First-principles data

Q: What does r2SCAN with spin–orbit coupling + Boltzmann transport with a constant mean free path give for FKNb4O5 (space group P4/mmm) (r2SCAN structure) (remark: the same calculation in r2SCAN missed its lab check; a component's sign depends on the scattering that is assumed; so anisotropic that a polycrystal's value can lie far from the mean)?
A: The low-field ordinary Hall constant at 295 K for a field applied along the a direction (positive if hole-like) is -4.69 ×10⁻¹⁰ m³/C, the low-field ordinary Hall coefficient RH at 295 K for B ∥ c is -3.46 ×10⁻¹⁰ m³/C and the 295 K ordinary Hall coeff. (low field, avg. over directions, − for electrons, + for holes) is -4.28 ×10⁻¹⁰ m³/C.

Task: estimate the transition-state theory on RPBE//r2SCAN+rVV10 result for the etch step (*O)2Si(OH)2 + HBr(g) → (*O)2SiBr(OH) + H2O(g) (HBr replacing OH) on SiO2(0001) (α-quartz) with a surface hydroxyl density of 9.7 nm⁻² in the form of geminal silanols (1.44 nm² cell) (remark: r2SCAN+rVV10 missed its lab check on barriers).
Answer: log10 r (r in s⁻¹ per free site) from the gas phase at 1 Torr, 25 °C -22.2, log10 r (r in s⁻¹ per free site) from the gas phase at 1 Torr, 250 °C -11.7 and log10 r (r in s⁻¹ per free site) from the gas phase at 1 Torr, 600 °C -6.1